Calculated properties

crystal & symmetry & case & theory & remark & result \\
\hline
wurtzite GaN & P63mc & F on N's site next to Sc on Ga's site, charge 0 & r2SCAN & such values missed their lab check, which had only other elements & initial-state Ga 2p binding-energy shift from the perfect crystal (one atom 2.3 Å from the defect's centre) 0.49 eV; initial-state Ga 2p binding-energy shift from the perfect crystal (one atom 2.4 Å from the defect's centre) -0.27 eV; initial-state Ga 2p binding-energy shift from the perfect crystal (one atom 2.5 Å from the defect's centre) 0.59 eV; initial-state Ga 2p binding-energy shift from the perfect crystal (one atom 3.1 Å from the defect's centre) 0.03 eV; initial-state Ga 2p binding-energy shift from the perfect crystal (one atom 3.2 Å from the defect's centre) 0.02 eV; initial-state Ga 2p binding-energy shift from the perfect crystal (one atom 3.6 Å from the defect's centre) 0.06 eV \\
zinc-blende GaAs & F-43m & Cu on Ga's site next to Ga on As's site, charge -2 & r2SCAN & such values missed their lab check, which had only other elements; one k-point can split like atoms by about 0.3 eV & initial-state Ga 2p binding-energy shift from the perfect crystal (one atom 1.3 Å from the defect's centre) -1.35 eV; initial-state Ga 2p binding-energy shift from the perfect crystal (mean over 3 atoms 3.1 Å from the defect's centre) -1.03 eV; initial-state Ga 2p binding-energy shift from the perfect crystal (mean over 3 atoms 4.2 Å from the defect's centre) -0.55 eV; initial-state Ga 2p binding-energy shift from the perfect crystal (mean over 3 atoms 4.8 Å from the defect's centre) -0.35 eV \\